Computed values

Formula, Case, Method, Remark, Shift of the vacuum level from the unmodified surface (against the potential deep in the slab) [eV]
"Cl-covered Ge(100) at 9.4 Cl atoms/nm², starting from the clean p(2×2) buckled-dimer surface", surface area of 1.28 nm² per cell, r2SCAN+rVV10, "a rebuilt layer, which a real surface needn't reach; this method missed its lab check on level shifts", 1.46